Within optB88-vdW//rev-vdW-DF2, AlH(CH3)2 adsorbed on Al/Ni-terminated NiAl(110) precovered with 2.4 (Cp) per nm² (1.64 nm² cell) (remark: the same calculation in rev-vdW-DF2 missed its lab check on clean surfaces; the layer rearranges into a higher form than its reference, and a lower one may exist; the search may have missed a lower arrangement of the layer) is found to have a binding energy to the surface (negative if bound) of -1.74 eV.
SiMe3Cl adsorbed on GaN(0001), with three F for every four top Ga atoms (non-dissociative adsorption, θ = 0.95 nm⁻²) was studied in r2SCAN+rVV10 (remark: not checked against measurements; the slab has an unscreened polarization field; at best metastable, as a reacted form is lower in r2SCAN+rVV10; a bond of the surface opens), where its ΔE_ads (negative means binding) equals -1.39 eV.
Within r2SCAN+rVV10//rev-vdW-DF2, Ni(CH₂CHCH₂)₂(ads) on (Ni,Si)-terminated NiSi(111) with preadsorbed Ni (7.8 nm⁻²) (simulation cell of 1.16 nm² in the surface plane) (remark: the same calculation in rev-vdW-DF2 missed its lab check on clean surfaces; an adsorbed state may be short-lived) is found to have a binding energy to the surface (negative if bound) of -4.55 eV.
Within RPBE//rev-vdW-DF2, N2O adsorbed on Mo(110) precovered with 1.7 PhEt per nm² (1.75 nm² cell, PhEt: ethylbenzene) (remark: the same calculation in rev-vdW-DF2 missed its lab check on clean surfaces; it may split as it lands; the search may have missed a lower arrangement of the layer) is found to have a binding energy to the surface (negative if bound) of -1.75 eV.